Relaxed structures from a DFT study of these cases:
- an O vacancy with added 2 F near the interface of Al2O3 on cation-terminated In0.5Ga0.5As(001)
- an O vacancy near the interface of Al2O3 on cation-terminated In0.5Ga0.5As(001)

They can include metastable forms and reference structures, such as a clean host or a free molecule. Learned potentials proposed many of the starting structures, and made any amorphous part.

A periodic cell (Al58As48F2Ga28H2In28O97, charge -1, net moment 1 μB), relaxed in r2SCAN:
263
Lattice="11.849 0 0 0 11.7451 0 0.4268 0.5867 31.418" pbc="T T T"
In 0.479 0.113 0.056
Ga 9.154 3.131 0.079
O 7.917 10.601 0.124
Ga 2.685 3.396 0.322
In 11.416 6.611 0.297
In 6.171 0.065 0.453
Ga 2.932 9.166 0.869
Ga 8.981 9.274 0.898
As 7.647 1.861 1.649
As 4.305 4.903 1.557
As 10.246 4.726 1.687
As 1.674 1.691 1.831
As 7.489 7.532 1.768
As 1.517 7.512 1.862
As 10.548 10.82 1.892
As 4.434 10.658 2.008
In 5.887 3.372 3.005
In 0.054 3.25 3.137
Ga 9.001 0.402 3.225
Ga 8.852 6.139 3.237
Ga 3.018 6.099 3.257
In 6.016 9.018 3.324
In 0.074 9.171 3.335
Ga 3.013 0.387 3.393
As 4.471 1.863 4.701
As 10.302 1.87 4.723
As 1.638 4.66 4.718
As 7.509 4.664 4.686
As 4.316 7.638 4.748
As 10.289 7.616 4.693
As 7.632 10.601 4.677
As 1.699 10.588 4.812
In 6.026 0.32 6.143
Ga 8.957 9.115 6.149
In 11.892 0.351 6.166
Ga 3.043 3.245 6.174
Ga 8.912 3.267 6.181
In 5.97 6.178 6.163
In 11.909 6.174 6.16
Ga 3.038 9.118 6.248
As 10.302 4.718 7.649
As 7.584 7.656 7.636
As 10.318 10.583 7.633
As 1.678 1.782 7.653
As 7.596 1.773 7.67
As 4.393 4.708 7.658
As 1.654 7.635 7.669
As 4.426 10.607 7.657
Ga 3.04 0.309 9.107
Ga 8.97 0.297 9.106
In 11.913 3.247 9.109
In 6.001 3.254 9.123
Ga 3.033 6.17 9.103
Ga 8.956 6.191 9.097
In 6.001 9.123 9.121
In 11.904 9.119 9.11
As 4.406 1.775 10.585
As 10.341 1.751 10.593
As 1.659 4.734 10.58
As 7.613 4.73 10.59
As 4.414 7.611 10.579
As 10.334 7.626 10.593
As 1.658 10.589 10.575
As 7.614 10.577 10.593
In 6.053 0.349 12.045
Ga 3.029 3.259 12.004
Ga 8.99 3.255 12.027
Ga 3.007 9.073 11.979
Ga 8.964 9.081 12.039
In 11.928 0.289 12.093
In 6.038 6.191 12.086
In 11.939 6.184 12.096
As 4.409 10.531 13.368
As 1.662 1.849 13.499
As 7.642 1.841 13.53
As 4.418 4.684 13.493
As 10.306 10.522 13.526
As 10.366 4.668 13.555
As 7.66 7.626 13.587
As 1.677 7.679 13.571
Ga 3.075 0.287 14.748
Ga 8.993 0.316 14.944
Ga 3.073 6.149 14.936
In 6.014 9.187 14.91
In 5.985 3.249 15.024
In 11.942 3.252 15.116
Ga 9.019 6.089 15.056
In 11.81 9.026 15.075
As 1.626 10.717 16.221
As 4.507 1.506 16.315
As 4.554 7.575 16.377
As 7.439 10.817 16.385
As 10.397 1.618 16.516
As 1.792 4.741 16.487
As 7.662 4.596 16.555
As 10.387 7.441 16.675
Ga 2.945 9.059 17.384
Ga 8.766 9.117 17.429
Ga 3.084 2.93 17.626
In 6.454 6.5 17.875
In 0.453 0.506 18.03
Ga 8.9 2.855 18.011
O 1.585 7.997 18.145
In 6.024 0.527 18.34
In 0.525 6.197 18.314
O 7.459 8.314 18.508
O 1.618 2.175 18.556
F 9.623 10.525 18.593
O 7.872 1.513 18.918
O 4.383 3.291 18.923
H 9.647 3.739 19.043
O 2.865 10.034 19.064
O 3.371 5.901 19.512
O 4.179 0.779 19.563
Al 1.478 8.983 19.583
F 5.049 8.045 19.701
O 0.733 4.629 19.755
Al 4.623 4.774 19.776
O 6.162 5.677 19.811
Al 6.494 8.978 19.83
O 5.73 10.531 19.753
O 11.688 9.39 19.918
O 11.848 11.837 20.019
Al 1.168 2.969 20.062
Al 10.434 10.697 20.153
Al 3.977 10.886 20.157
O 11.776 6.939 20.418
Al 4.352 2.238 20.602
Al 8.057 1.46 20.734
O 11.487 2.541 20.826
O 6.284 2.156 20.883
O 2.315 8.267 20.948
Al 3.152 6.764 20.967
O 9.64 0.466 21.059
O 2.61 2.927 21.093
O 9.546 9.46 21.125
Al 0.467 5.515 21.241
O 7.102 8.14 21.264
Al 11.04 8.33 21.286
O 4.772 3.98 21.386
Al 6.161 6.613 21.375
O 8.593 3.074 21.501
Al 11.497 0.906 21.675
O 3.171 10.594 21.785
Al 6.732 3.653 21.9
O 7.413 11.937 21.923
Al 10.319 3.304 21.958
O 2.128 5.646 21.981
O 4.54 6.802 22.041
O 4.332 1.119 22.166
O 10.976 4.927 22.248
O 1.307 0.936 22.425
Al 3.083 4.082 22.44
O 6.944 5.388 22.38
O 9.936 7.418 22.438
Al 8.506 8.537 22.389
O 0.361 8.993 22.538
Al 2.178 9.196 22.459
Al 6.02 1.053 22.596
Al 9.025 11.5 22.773
Al 2.896 12.048 22.864
O 10.91 11.385 22.951
O 11.049 2.275 23.225
O 6.548 2.657 23.348
Al 10.302 6.076 23.505
O 1.635 3.742 23.619
O 2.934 8.087 23.637
O 8.637 9.929 23.565
O 4.18 4.7 23.724
Al 1.123 2.052 23.825
Al 3.847 6.526 23.82
O 7.68 7.667 23.804
Al 11.847 10.198 23.801
O 8.892 1.141 23.94
Al 7.286 5.984 24.049
O 1.84 10.33 24.046
O 8.986 5.165 24.215
O 2.858 1.273 24.378
O 11.807 6.362 24.431
O 6.219 12.165 24.361
Al 7.374 1.742 24.587
Al 1.225 5.107 24.737
O 5.353 6.788 24.706
Al 10.363 1.659 24.9
Al 8.255 8.917 25.033
Al 2.465 8.98 25.092
O 12.14 1.412 25.227
Al 5.095 4.582 25.242
O 6.848 4.747 25.239
O 11.072 9.545 25.23
O 2.674 5.941 25.258
O 6.419 9.518 25.346
O 9.557 7.529 25.506
O 10.304 3.338 25.748
Al 8.594 4.116 25.671
Al 11.475 7.758 25.701
Al 6.125 11.186 25.842
Al 3.754 1.427 25.903
Al 5.459 8.138 25.872
O 7.896 2.489 26.041
O 4.705 2.971 25.974
O 1.307 8.313 26.206
O 3.794 8.741 26.201
O 9.804 12.206 26.249
O 1.088 4.285 26.309
O 4.618 11.754 26.532
O 8.644 9.666 26.648
Al 10.337 10.478 26.7
Al 0.792 1.021 26.845
O 4.593 5.322 26.893
Al 2.676 5.086 27.031
Al 9.442 6.633 27.029
O 2.447 1.464 27.128
Al 11.465 3.649 27.087
O 11.207 6.563 27.053
O 6.629 7.444 27.051
O 12.149 11.146 27.06
O 8.81 5.013 27.205
O 6.994 12.02 27.181
Al 8.517 1.221 27.338
Al 2.655 8.076 27.595
Al 4.928 3.628 27.744
O 11.601 2.048 27.851
O 1.963 6.435 27.983
Al 7.663 8.811 28.004
Al 5.674 6.303 28.119
O 3.171 3.784 28.206
O 10.855 9.435 28.213
O 6.365 4.567 28.435
O 4.216 7.531 28.39
O 8.911 7.451 28.426
O 6.072 9.685 28.403
Al 5.461 12.051 28.355
O 4.967 2.05 28.469
O 8.925 2.606 28.471
Al 12.153 6.193 28.469
Al 0.399 10.398 28.628
Al 8.125 4.164 28.662
O 11.798 4.475 28.682
O 1.998 9.5 28.686
Al 3.134 1.928 28.767
O 9.279 11.999 28.794
O 3.755 11.867 29.139
Al 10.572 1.413 29.202
Al 5.235 8.532 29.429
Al 10.009 8.457 29.462
O 8.448 9.476 29.495
O 6.243 7.09 29.715
O 11.466 7.182 29.688
O 11.779 11.762 29.707
Al 3.06 10.446 29.767
Al 8.12 11.134 29.791
O 6.562 11.995 29.822
O 1.767 2.113 29.908
Al 0.686 3.518 30.026
O 8.546 4.692 30.298
O 10.949 2.642 30.566
O 4.21 9.349 30.587
H 4.134 3.306 30.758
O 1.499 4.658 31.069
O 10.441 8.803 31.191
O 2.163 10.772 31.241
In 7.046 6.117 31.407

A periodic cell (Al58As48F2Ga28H2In28O97), relaxed in r2SCAN:
263
Lattice="11.849 0 0 0 11.7451 0 0.4268 0.5867 31.418" pbc="T T T"
In 6.543 5.634 0.024
In 0.488 0.11 0.077
Ga 9.105 3.129 0.09
O 7.896 10.601 0.13
Ga 2.676 3.315 0.244
In 11.442 6.611 0.274
In 6.15 0.069 0.451
Ga 2.935 9.176 0.872
Ga 8.993 9.284 0.851
As 4.397 4.754 1.519
As 7.662 1.82 1.659
As 10.269 4.716 1.657
As 7.551 7.48 1.75
As 1.7 1.68 1.836
As 1.562 7.477 1.834
As 10.565 10.789 1.891
As 4.446 10.646 2.013
In 0.069 3.239 3.122
In 5.942 3.285 3.079
Ga 9.04 0.384 3.228
Ga 3.123 6.098 3.194
Ga 8.904 6.089 3.244
In 6.025 8.981 3.289
In 0.104 9.129 3.323
Ga 3.031 0.366 3.403
As 1.707 4.657 4.641
As 7.657 10.564 4.631
As 4.483 1.822 4.726
As 10.328 1.864 4.715
As 7.539 4.65 4.695
As 4.353 7.615 4.734
As 10.314 7.591 4.68
As 1.706 10.569 4.797
In 6.059 0.271 6.141
In 0.116 6.152 6.124
Ga 8.982 9.102 6.136
In 11.911 0.339 6.163
Ga 3.059 3.243 6.164
Ga 8.943 3.256 6.186
In 5.996 6.162 6.171
Ga 3.05 9.107 6.233
As 1.688 1.784 7.633
As 7.612 1.76 7.648
As 4.401 4.705 7.647
As 10.34 4.716 7.624
As 1.669 7.631 7.648
As 7.599 7.66 7.616
As 4.437 10.588 7.645
As 10.328 10.582 7.615
Ga 3.051 0.312 9.093
Ga 8.983 0.299 9.102
In 6.012 3.243 9.106
In 11.926 3.24 9.108
Ga 3.041 6.171 9.097
Ga 8.982 6.202 9.071
In 6.011 9.111 9.121
In 11.917 9.122 9.095
As 7.62 4.744 10.549
As 4.408 1.781 10.567
As 10.345 1.759 10.588
As 1.657 4.744 10.565
As 4.412 7.614 10.572
As 10.333 7.646 10.571
As 1.661 10.6 10.558
As 7.621 10.58 10.571
In 6.054 0.345 12.02
Ga 3.026 3.27 11.989
Ga 8.992 3.289 12.011
Ga 3.007 9.087 11.976
Ga 8.97 9.105 12.035
In 11.93 0.295 12.094
In 6.038 6.186 12.07
In 11.929 6.202 12.073
As 4.414 10.546 13.358
As 1.658 1.873 13.483
As 7.632 1.861 13.478
As 4.401 4.702 13.483
As 10.345 4.724 13.546
As 10.303 10.539 13.534
As 7.65 7.64 13.563
As 1.649 7.698 13.55
Ga 3.076 0.309 14.731
Ga 9.008 0.397 14.919
Ga 3.028 6.166 14.92
In 6.023 9.195 14.897
In 5.961 3.229 14.985
In 11.947 3.321 15.083
Ga 9 6.151 15.072
In 11.799 9.031 15.099
As 1.611 10.766 16.183
As 4.489 1.521 16.316
As 4.464 7.645 16.344
As 7.448 10.847 16.33
As 10.413 1.714 16.475
As 7.647 4.567 16.506
As 1.773 4.776 16.508
As 10.326 7.493 16.729
Ga 2.861 9.119 17.403
Ga 9.05 9.489 17.486
Ga 3.063 2.943 17.629
In 6.207 6.313 17.73
F 10.503 10.694 17.945
In 0.402 0.498 18.015
Ga 8.892 2.858 18.003
O 1.525 8.033 18.158
In 6.054 0.47 18.284
In 0.476 6.226 18.346
F 7.057 8.161 18.464
O 1.635 2.147 18.576
O 7.876 1.506 18.896
O 4.355 3.344 18.937
H 9.602 3.769 19.04
O 2.773 10.075 19.084
O 8.594 10.03 19.236
O 3.395 6.028 19.513
O 4.321 0.725 19.589
Al 1.364 9.013 19.602
O 5.638 10.236 19.701
O 0.755 4.621 19.769
Al 4.581 4.826 19.821
O 6.08 5.816 19.777
Al 7.103 9.311 19.832
O 11.518 9.291 19.879
Al 10.236 10.618 20.007
O 11.803 11.72 19.985
Al 1.181 2.952 20.072
Al 3.995 10.82 20.151
O 11.818 6.945 20.492
Al 4.402 2.248 20.588
Al 8.068 1.453 20.719
O 11.503 2.485 20.826
O 6.313 2.183 20.874
O 2.3 8.334 20.948
O 9.635 0.474 21.029
Al 3.121 6.821 20.999
O 2.635 2.934 21.091
O 7.212 8.178 21.195
Al 0.494 5.498 21.26
O 4.793 4.004 21.388
Al 6.223 6.68 21.364
Al 11.038 8.348 21.365
O 9.641 9.593 21.442
O 8.61 3.072 21.491
Al 11.498 0.798 21.583
O 3.193 10.63 21.807
Al 6.769 3.656 21.9
O 7.397 11.892 21.874
Al 10.336 3.263 21.951
O 2.161 5.659 21.997
O 4.58 6.911 21.985
O 4.351 1.178 22.167
O 10.987 4.897 22.23
O 6.97 5.41 22.348
O 1.292 0.94 22.396
Al 3.097 4.071 22.453
O 9.918 7.384 22.461
Al 8.53 8.553 22.489
Al 2.185 9.248 22.481
Al 6.038 1.05 22.587
O 0.376 9.024 22.559
Al 9.056 11.428 22.735
Al 2.906 12.115 22.834
O 10.924 11.44 23.002
O 11.046 2.346 23.284
O 6.576 2.657 23.339
Al 10.309 6.018 23.481
O 1.632 3.747 23.61
O 2.921 8.099 23.639
O 4.188 4.742 23.704
O 8.579 9.948 23.671
Al 1.053 2.064 23.793
Al 3.827 6.548 23.81
O 7.628 7.67 23.819
Al 11.842 10.225 23.826
O 8.895 1.112 23.908
Al 7.316 5.967 24.036
O 1.825 10.332 24.084
O 8.986 5.158 24.235
O 2.838 1.299 24.363
O 11.777 6.353 24.438
O 6.221 12.166 24.354
Al 7.398 1.727 24.567
Al 1.204 5.1 24.735
O 5.301 6.792 24.741
Al 10.341 1.656 24.893
Al 8.195 8.925 25.092
Al 2.429 8.973 25.106
O 12.121 1.42 25.235
O 6.83 4.772 25.244
O 11.043 9.55 25.238
Al 5.069 4.653 25.25
O 2.651 5.935 25.255
O 6.375 9.525 25.39
O 9.492 7.553 25.55
Al 8.564 4.118 25.709
Al 11.424 7.761 25.703
O 10.263 3.338 25.796
Al 6.109 11.211 25.846
Al 3.726 1.462 25.887
Al 5.417 8.143 25.896
O 7.868 2.487 26.031
O 4.654 3.027 25.974
O 1.266 8.304 26.218
O 3.751 8.741 26.23
O 1.059 4.289 26.315
O 9.771 12.228 26.273
O 4.605 11.798 26.531
O 8.608 9.685 26.693
Al 10.303 10.493 26.698
Al 0.771 1.028 26.842
O 4.55 5.355 26.914
Al 2.642 5.093 27.025
O 2.423 1.477 27.127
Al 11.444 3.645 27.097
Al 9.392 6.638 27.055
O 11.158 6.555 27.052
O 6.584 7.461 27.091
O 12.122 11.158 27.071
O 6.975 12.033 27.206
O 8.734 5.031 27.25
Al 8.482 1.269 27.365
Al 2.62 8.081 27.607
Al 4.877 3.654 27.744
O 11.579 2.048 27.878
O 1.936 6.438 27.988
Al 7.641 8.828 28.033
Al 5.61 6.326 28.14
O 3.124 3.798 28.217
O 10.834 9.438 28.212
Al 5.44 12.087 28.35
O 4.178 7.548 28.429
O 6.064 9.704 28.439
O 4.937 2.078 28.471
O 8.776 2.658 28.527
O 6.277 4.611 28.489
Al 12.123 6.193 28.45
O 8.876 7.452 28.467
Al 12.23 10.391 28.623
Al 8.02 4.216 28.721
O 11.765 4.481 28.69
O 1.977 9.505 28.702
Al 3.105 1.938 28.761
O 9.265 12.044 28.824
O 3.732 11.885 29.143
Al 10.609 1.37 29.239
Al 5.209 8.561 29.44
Al 10 8.464 29.461
O 8.446 9.494 29.519
O 11.445 7.173 29.682
O 11.781 11.744 29.734
O 6.206 7.114 29.753
Al 3.04 10.463 29.771
Al 8.095 11.155 29.788
O 6.536 12.016 29.831
O 1.741 2.118 29.924
Al 0.656 3.524 30.022
O 8.342 4.749 30.435
O 10.908 2.66 30.567
O 4.199 9.377 30.599
H 4.148 3.256 30.697
O 1.502 4.644 31.069
O 10.469 8.813 31.179
O 2.159 10.777 31.259

A periodic cell (Al58As48F2Ga28H2In28O97, charge -1, net moment 1 μB), relaxed in r2SCAN:
263
Lattice="11.849 0 0 0 11.7451 0 0.4268 0.5867 31.418" pbc="T T T"
In 6.535 5.625 0.025
In 0.511 0.086 0.116
Ga 9.082 3.093 0.057
O 7.858 10.569 0.157
Ga 2.691 3.288 0.256
In 11.422 6.585 0.29
In 6.117 0.057 0.441
Ga 2.934 9.153 0.893
Ga 8.967 9.255 0.869
As 4.391 4.741 1.518
As 7.647 1.796 1.644
As 10.245 4.676 1.644
As 1.548 7.456 1.837
As 7.531 7.453 1.766
As 1.703 1.668 1.855
As 10.55 10.762 1.892
As 4.438 10.629 2.027
In 0.048 3.218 3.126
In 5.932 3.262 3.076
Ga 9.023 0.36 3.224
Ga 3.105 6.075 3.199
Ga 8.891 6.053 3.245
In 6.01 8.96 3.304
In 0.086 9.102 3.332
Ga 3.02 0.339 3.42
As 1.689 4.634 4.639
As 7.644 10.542 4.632
As 4.474 1.8 4.726
As 10.31 1.835 4.713
As 7.524 4.621 4.695
As 4.333 7.59 4.736
As 10.299 7.557 4.677
As 1.689 10.541 4.801
In 6.044 0.246 6.149
In 0.099 6.126 6.135
Ga 8.963 9.068 6.135
In 11.892 0.311 6.169
Ga 3.042 3.218 6.162
Ga 8.925 3.224 6.192
In 5.981 6.135 6.173
Ga 3.029 9.079 6.243
As 1.671 1.761 7.625
As 4.383 4.676 7.637
As 10.321 4.685 7.621
As 7.582 7.631 7.614
As 10.306 10.546 7.604
As 4.419 10.561 7.645
As 7.594 1.733 7.652
As 1.644 7.61 7.655
Ga 3.029 0.287 9.095
Ga 8.964 0.256 9.101
In 5.985 3.214 9.112
In 11.907 3.209 9.113
Ga 3.028 6.144 9.093
Ga 8.96 6.165 9.079
In 5.994 9.084 9.127
In 11.88 9.094 9.112
As 1.647 4.714 10.548
As 7.595 4.708 10.548
As 1.625 10.588 10.548
As 4.387 1.75 10.568
As 10.328 1.712 10.572
As 4.395 7.583 10.56
As 10.298 7.609 10.577
As 7.605 10.549 10.573
In 6.04 0.317 12.031
Ga 8.961 3.219 11.998
Ga 3.01 3.25 11.994
Ga 2.971 9.059 11.95
In 11.91 0.279 12.121
In 6.029 6.171 12.08
In 11.92 6.169 12.064
Ga 8.925 9.057 12.063
As 4.365 10.529 13.318
As 7.613 1.814 13.503
As 1.638 1.875 13.501
As 4.389 4.679 13.475
As 10.322 4.663 13.479
As 1.625 7.684 13.517
As 10.289 10.494 13.527
As 7.597 7.621 13.6
Ga 3.062 0.29 14.728
Ga 8.961 0.285 14.943
Ga 3.028 6.179 14.893
In 5.871 9.147 14.926
In 5.945 3.22 15.006
Ga 9.027 6.078 15.037
In 11.871 3.299 15.093
In 11.782 9.002 15.118
As 1.658 10.692 16.173
As 4.497 1.479 16.311
As 4.394 7.564 16.426
As 7.387 10.736 16.354
As 10.391 1.63 16.456
As 7.616 4.584 16.492
As 1.739 4.795 16.465
As 10.428 7.333 16.655
Ga 8.63 8.856 17.262
Ga 3.001 2.91 17.53
Ga 2.907 9.139 17.559
In 6.539 6.678 17.762
In 0.396 0.399 17.948
Ga 8.886 2.909 17.882
F 10.482 10.761 18.23
In 6.077 0.466 18.342
O 1.338 8.426 18.351
O 1.577 2.11 18.481
In 1.027 6.333 18.526
O 7.882 1.548 18.835
O 4.167 3.486 18.855
H 9.653 3.724 18.96
F 6.074 8.462 18.976
O 8.504 9.434 19.016
O 3.084 10.12 19.147
O 3.092 6.242 19.495
O 4.335 0.896 19.584
Al 4.355 5.011 19.661
O 5.904 5.871 19.658
Al 1.278 9.614 19.737
O 0.808 4.499 19.824
Al 9.834 10.324 19.862
Al 1.228 2.823 20.044
O 0.79 11.408 19.966
Al 7.115 9.368 20.133
O 5.907 10.677 20.094
O 11.275 9.344 20.243
Al 4.141 10.999 20.261
Al 8.389 1.406 20.543
Al 4.416 2.446 20.547
O 11.986 6.863 20.541
O 9.891 12.063 20.512
O 11.597 2.244 20.838
O 6.322 2.443 20.862
O 2.171 8.577 21.002
Al 2.944 7.013 21.055
O 2.577 2.768 21.171
O 4.468 4.227 21.233
Al 11.674 0.452 21.332
Al 0.534 5.377 21.289
Al 6.071 6.573 21.292
O 7.085 8.018 21.315
O 8.755 9.885 21.342
O 8.841 2.992 21.389
Al 11.296 8.153 21.495
O 7.63 0.422 21.833
Al 7.177 3.634 21.873
O 3.296 10.743 21.909
Al 10.52 3.145 21.959
O 4.465 6.936 21.952
O 4.463 1.323 22.146
O 2.126 5.721 22.067
O 10.962 4.862 22.196
O 6.964 5.365 22.283
Al 6.165 1.229 22.448
Al 3.067 4.09 22.408
O 9.907 7.464 22.408
O 1.25 0.806 22.472
Al 8.385 8.511 22.517
Al 2.233 9.38 22.591
O 10.884 11.248 22.746
Al 9.01 11.272 22.723
Al 2.987 0.565 22.751
O 0.409 8.921 22.759
O 6.84 2.704 23.319
O 11.06 2.411 23.422
Al 10.266 6.012 23.436
O 1.58 3.741 23.565
O 4.17 4.713 23.692
O 2.959 8.141 23.667
Al 1.012 2.028 23.788
Al 3.784 6.528 23.768
O 8.63 9.859 23.757
O 7.634 7.609 23.9
Al 11.824 10.239 23.869
O 9.023 0.946 23.95
Al 7.258 5.921 24.01
O 8.953 5.128 24.19
O 1.789 10.327 24.193
O 6.286 12.165 24.25
O 2.845 1.386 24.322
O 11.724 6.329 24.418
Al 7.526 1.637 24.512
Al 1.169 5.077 24.707
O 5.276 6.76 24.704
Al 10.353 1.652 24.973
O 12.12 1.3 25.236
Al 5.043 4.657 25.237
O 2.611 5.925 25.226
Al 2.406 8.947 25.151
Al 8.208 8.868 25.155
O 6.807 4.756 25.252
O 11.02 9.57 25.285
O 6.367 9.518 25.379
O 9.506 7.533 25.584
Al 8.543 4.1 25.701
Al 11.409 7.744 25.712
Al 6.112 11.229 25.762
Al 3.721 1.479 25.852
O 10.264 3.336 25.857
Al 5.405 8.126 25.856
O 7.913 2.439 25.975
O 4.643 3.035 25.972
O 1.055 4.258 26.297
O 1.242 8.269 26.255
O 3.74 8.688 26.264
O 9.783 12.221 26.363
O 4.609 11.807 26.452
O 8.596 9.656 26.739
Al 10.29 10.476 26.743
Al 0.782 0.978 26.852
O 4.515 5.359 26.902
Al 2.623 5.069 27.001
O 2.427 1.457 27.104
Al 11.464 3.622 27.123
O 11.154 6.514 27.064
Al 9.391 6.61 27.079
O 6.547 7.458 27.086
O 12.133 11.12 27.127
O 8.683 5.026 27.243
O 6.968 12.008 27.175
Al 8.457 1.268 27.391
Al 2.619 8.04 27.638
Al 4.854 3.644 27.736
O 11.599 2.013 27.895
O 1.93 6.4 27.994
Al 5.572 6.328 28.14
Al 7.613 8.81 28.058
O 3.104 3.773 28.208
O 10.823 9.411 28.247
Al 5.445 12.058 28.317
O 4.93 2.054 28.449
O 8.619 2.657 28.522
O 6.217 4.624 28.505
Al 12.121 6.169 28.465
O 8.858 7.427 28.485
O 4.157 7.519 28.49
O 6.043 9.697 28.459
Al 3.104 1.907 28.741
Al 7.955 4.229 28.718
O 11.778 4.454 28.707
O 1.984 9.456 28.741
Al 0.392 10.329 28.657
O 9.265 12.062 28.887
O 3.733 11.845 29.102
Al 10.685 1.279 29.269
Al 9.978 8.437 29.481
Al 5.205 8.548 29.463
O 8.434 9.481 29.536
O 6.227 7.118 29.75
O 11.437 7.149 29.694
Al 3.054 10.44 29.783
Al 8.089 11.144 29.813
O 11.81 11.676 29.778
O 6.528 12 29.82
O 1.746 2.073 29.919
Al 0.669 3.486 30.029
O 8.321 4.748 30.43
O 10.909 2.619 30.554
O 4.21 9.366 30.628
H 4.151 3.21 30.707
O 1.511 4.601 31.08
O 10.443 8.777 31.199
O 2.182 10.768 31.272
